Y4Fe3B6 [C2/m] by DFT-r2SCAN -> Y-projected mean phonon frequency 162 cm^-1, Fe-projected mean phonon frequency 194 cm^-1, B-projected mean phonon frequency 609 cm^-1
NiNa4TeO6 [P-1], at 600 kelvin by r²SCAN+U -> lattice contribution to the thermal conductivity parallel to a 1.9 W/m-K, b-axis lattice thermal conductivity 1.5 W/m-K, LTC along the c-axis 1.5 W/m-K
NiNaK2F6 [I4/mmm] by r²SCAN+U (remark: has imaginary modes) -> largest imaginary phonon frequency -27 cm^-1, highest phonon frequency ω_max 678 cm^-1, zone-center wavenumber νLO of the highest longitudinal mode 678 cm^-1
ZnAg2F8 [P2_1/c], at 300 kelvin by DFT-r2SCAN -> median vg (heat carriers, highest-κ direction) 1.5 km/s, κ-weighted median phonon lifetime for transport along the most conductive direction 5.5 ps
GaS [R3m] by r²SCAN+rVV10 and r²SCAN -> mean longitudinal optical phonon energy 43 meV
ZnLaAsO [R-3m], at 600 kelvin by DFT-r2SCAN -> phononic part of the thermal conductivity 3.3 W/m-K, isotopically pure lattice thermal conductivity 3.3 W/m-K, lattice thermal conductivity at a grain size of 100 nm 2.4 W/m-K, thermal diffusivity α (lattice only) 1.6 mm²/s, volumetric specific heat at constant volume 2.08 MJ/(m³ K), heat-capacity-weighted relative anharmonic linewidth (% of phonon frequency) 4.7
ZnMg6CaO8 [P4/mmm], at 600 kelvin by DFT-r2SCAN -> heat-carrier mean free path (median) 33 nm, thermal-conductivity-weighted median phonon group velocity 5.2 km/s, median lifetime of heat-carrying phonons 7.2 ps
CrTeS4 [P2/m] by r²SCAN+rVV10 -> average self-force constant of Cr 192 N/m, average self-force constant of Te 179 N/m, average self-force constant of S 114 N/m
Sr6GeO8 [Fm-3m] by DFT-r2SCAN -> one-dimensional rms displacement of Sr atoms at 298 K 0.081 Å, one-dimensional rms displacement of Ge atoms at 298 K 0.064 Å, one-dimensional rms displacement of O atoms at 298 K 0.083 Å
beta-Er2Si2O7, at 600 kelvin by DFT-r2SCAN -> heat-carrier mean free path (median) 21 nm, thermal-conductivity-weighted median phonon group velocity 3.1 km/s, median lifetime of heat-carrying phonons 5.4 ps
Y2Te4O11 [C2/c] by DFT-r2SCAN -> one-dimensional rms displacement of Y atoms at 298 K 0.079 Å, one-dimensional rms displacement of Te atoms at 298 K 0.081 Å, one-dimensional rms displacement of O atoms at 298 K 0.101 Å
Cs2TeOF4 [Cmcm] by DFT-r2SCAN -> highest polar LO phonon frequency 853 cm^-1